First-principles data

## SnSi9 (I-4)
GFN1-xTB (tight binding) results
lowest optical phonon at the zone centre (negative if imaginary): 98.96 cm⁻¹

## A15 Ti3Ir (Pm-3n, #223), (001) biaxial strain, ε_∥ = +3.6%, ε_⊥ = 0
SevenNet-l3i5 (machine-learned potential) results
lowest optical phonon at the zone centre (negative if imaginary): 42.55 cm⁻¹